DFT results

At the HSE06 hybrid DFT level, tetragonal CrMoO8Sm2 (I-4m2) (+1.5% uniaxial strain along [001]) (remark: doubtful) shows a calculated bandgap energy of 0.64 eV.
At the rVV10 level, triclinic C13H16Ru (P-1) (at 4 GPa) shows a calculated bandgap energy of 2.94 eV.